## Mg3ZnS2Se2 (C2)
PET-OMAD-S (machine-learned potential) results
energy of mixing from Mg2SSe and Zn2SSe in the I-42d structure: 8.616 meV/atom

## ordered Mg0.25Zn0.75S0.5Se0.5 (C2, No. 5)
PET-OMAD-S (machine-learned potential) results
energy of mixing from Mg2SSe and Zn2SSe in the I-42d structure: 8.613 meV/atom